Simulation summary

hexagonal Sc₃Al [P6₃/mmc], (0001) facet, 9.9 Å film by DFT (r2SCAN) → mean nearest-neighbour distance 3.020 angstrom, geometric slab thickness excluding atomic radii 7.645 angstrom, minimum nearest-neighbour distance 2.961 angstrom
monoclinic ZnPS₃ [C2/m], sheet, 2 layers by PBE+D3(BJ) → mean nearest-neighbour distance 2.143 angstrom, geometric thickness (center to center of the outermost atoms) 9.627 angstrom, average spacing between neighboring layers 6.401 angstrom
L12 ZrIr3 [Pm-3m], (111) surface, 4.6 Å film by DFT-PBE → mean nearest-neighbour distance 2.688 angstrom, geometric slab thickness excluding atomic radii 2.425 angstrom, minimum nearest-neighbour distance 2.676 angstrom
CaPbTe2, (11-20) film, about 9 Å thick ({110} on the underlying cubic axes), with S for the outermost Te by DFT-PBEsol → mean nearest-neighbour distance 2.832 angstrom, geometric thickness (center to center of the outermost atoms) 6.279 angstrom, shortest interatomic distance between a substituted site and the remainder of the film 2.714 angstrom
MnGa, (110) film, about 9 Å thick ({100} on the underlying cubic axes), with Sn for the outermost Ga by DFT (LDA) → mean nearest-neighbour distance 2.542 angstrom, geometric thickness (center to center of the outermost atoms) 8.415 angstrom, shortest interatomic distance between a substituted site and the remainder of the film 2.616 angstrom
tetragonal Co₂HfSi₂ [I4/mmm], (100) facet, 5.5 Å film by DFT-PBEsol → mean nearest-neighbour distance 2.307 angstrom, geometric slab thickness excluding atomic radii 4.002 angstrom, minimum nearest-neighbour distance 2.153 angstrom
cubic TiNbRu₂ [Fm3̄m], (110) facet, 6.6 Å film by DFT (r2SCAN) → mean nearest-neighbour distance 2.634 angstrom, geometric slab thickness excluding atomic radii 4.525 angstrom, minimum nearest-neighbour distance 2.562 angstrom
tetragonal GaAl₂SbAs₂ [I4̄m2], (100) facet, 8.4 Å film by DFT (r2SCAN) → mean nearest-neighbour distance 2.478 angstrom, geometric slab thickness excluding atomic radii 6.826 angstrom, minimum nearest-neighbour distance 2.425 angstrom
monoclinic TiVS₄ [P2/m], sheet, 2 layers by PBE+D3(BJ) → mean nearest-neighbour distance 2.365 angstrom, geometric thickness (center to center of the outermost atoms) 8.543 angstrom, average spacing between neighboring layers 5.592 angstrom
monoclinic ZrTi₂FeNi₂ [P2₁/m], (010) facet, 8.2 Å film by DFT-PBEsol (remark: doubtful) → mean nearest-neighbour distance 2.455 angstrom, geometric slab thickness excluding atomic radii 6.321 angstrom, minimum nearest-neighbour distance 2.394 angstrom
YScO3 [R3c], (11-20) surface, 8.3 Å film by DFT-PBEsol → mean nearest-neighbour distance 2.077 angstrom, geometric slab thickness excluding atomic radii 7.077 angstrom, minimum nearest-neighbour distance 1.991 angstrom
Bi, (11-20) film, about 12 Å thick, with Sb for the outermost Bi by DFT-PBE → mean nearest-neighbour distance 2.917 angstrom, geometric thickness (center to center of the outermost atoms) 8.589 angstrom, shortest interatomic distance between a substituted site and the remainder of the film 3.083 angstrom
monoclinic Pd₅Cu₂ [C2/m], (100) facet, 16.4 Å film by DFT-PBE → mean nearest-neighbour distance 2.643 angstrom, geometric slab thickness excluding atomic radii 15.27 angstrom, minimum nearest-neighbour distance 2.608 angstrom
tetragonal Cu₄TiS₄ [I4̄2m], (001) facet, 10.5 Å film by DFT-PBEsol → mean nearest-neighbour distance 2.277 angstrom, geometric slab thickness excluding atomic radii 8.001 angstrom, minimum nearest-neighbour distance 2.262 angstrom
monoclinic GeCSi₆ [Cm], (010) facet, 7.3 Å film by DFT (r2SCAN) → mean nearest-neighbour distance 2.102 angstrom, geometric slab thickness excluding atomic radii 6.458 angstrom, minimum nearest-neighbour distance 1.798 angstrom
orthorhombic CoNiB₂ [Amm2], (010) facet, 7.2 Å film by DFT-PBEsol → mean nearest-neighbour distance 1.916 angstrom, geometric slab thickness excluding atomic radii 5.680 angstrom, minimum nearest-neighbour distance 1.752 angstrom
tetragonal ScAlN₂ [P4/mmm], (110) facet, 6.5 Å film by DFT-PBE → mean nearest-neighbour distance 2.079 angstrom, geometric slab thickness excluding atomic radii 4.410 angstrom, minimum nearest-neighbour distance 1.968 angstrom
AgCl, (001) film, about 11 Å thick, with Li for the outermost Ag by DFT-PBEsol → mean nearest-neighbour distance 2.527 angstrom, geometric thickness (center to center of the outermost atoms) 8.105 angstrom, shortest interatomic distance between a substituted site and the remainder of the film 2.433 angstrom
CaHfIrZn [F-43m], (110) surface, 4.7 Å film by DFT-PBEsol → mean nearest-neighbour distance 2.662 angstrom, geometric slab thickness excluding atomic radii 3.566 angstrom, minimum nearest-neighbour distance 2.566 angstrom
tetragonal PtAl [P4/mmm], (110) facet, 6.8 Å film by DFT-PBE → mean nearest-neighbour distance 2.636 angstrom, geometric slab thickness excluding atomic radii 4.633 angstrom, minimum nearest-neighbour distance 2.584 angstrom
rhombohedral GaAlAsSb [R3m], (112̄0) facet, 6.3 Å film by DFT-PBE → mean nearest-neighbour distance 2.530 angstrom, geometric slab thickness excluding atomic radii 4.952 angstrom, minimum nearest-neighbour distance 2.463 angstrom
TiNiSi4 [R-3m], (11-20) surface, 7.3 Å film by DFT-PBEsol → mean nearest-neighbour distance 2.321 angstrom, geometric slab thickness excluding atomic radii 5.523 angstrom, minimum nearest-neighbour distance 2.259 angstrom
T′-La₂CuO₄ [I4/mmm], (100) facet, 6.0 Å film by DFT-PBE → mean nearest-neighbour distance 2.157 angstrom, geometric slab thickness excluding atomic radii 4.095 angstrom, minimum nearest-neighbour distance 1.897 angstrom
alpha-Zr, (101̄0) facet, 13.8 Å film by DFT-PBEsol → mean nearest-neighbour distance 3.097 angstrom, geometric slab thickness excluding atomic radii 11.73 angstrom, minimum nearest-neighbour distance 3.057 angstrom
Hf2SSe3 [C2/m], sheet, 1 layer by PBE+D3(BJ) → mean nearest-neighbour distance 2.618 angstrom, geometric thickness (center to center of the outermost atoms) 3.272 angstrom, unit cell dimension a 3.712 angstrom, b lattice parameter 12.81 angstrom
orthorhombic CoNi₂Si₆ [Immm], (001) facet, 5.7 Å film by DFT-PBEsol → mean nearest-neighbour distance 2.298 angstrom, geometric slab thickness excluding atomic radii 3.794 angstrom, minimum nearest-neighbour distance 2.291 angstrom
orthorhombic Nb₂AsP [Imm2], (010) facet, 6.9 Å film by DFT-PBE → mean nearest-neighbour distance 2.515 angstrom, geometric slab thickness excluding atomic radii 5.612 angstrom, minimum nearest-neighbour distance 2.470 angstrom
arsenopyrite-type RuSbTe [P21/c], (001) surface, 9.1 Å film by DFT-PBEsol → mean nearest-neighbour distance 2.526 angstrom, geometric slab thickness excluding atomic radii 7.012 angstrom, minimum nearest-neighbour distance 2.479 angstrom
Mg3ZnCd2Te6 [Cm], (010) surface, 20.4 Å film by DFT (r2SCAN) → mean nearest-neighbour distance 2.729 angstrom, geometric slab thickness excluding atomic radii 18.71 angstrom, minimum nearest-neighbour distance 2.626 angstrom
rhombohedral In₃Ga₂As₃Sb₂ [R3m], (112̄0) facet, 8.6 Å film by DFT (r2SCAN) → mean nearest-neighbour distance 2.580 angstrom, geometric slab thickness excluding atomic radii 7.792 angstrom, minimum nearest-neighbour distance 2.422 angstrom
orthorhombic SnSeS [Imma], (110) facet, 8.1 Å film by DFT-PBE → mean nearest-neighbour distance 2.586 angstrom, geometric slab thickness excluding atomic radii 6.102 angstrom, minimum nearest-neighbour distance 2.502 angstrom
delta′-NbN [P63/mmc], (10-10) surface, 5.1 Å film by DFT-PBEsol → mean nearest-neighbour distance 2.114 angstrom, geometric slab thickness excluding atomic radii 3.774 angstrom, minimum nearest-neighbour distance 2.099 angstrom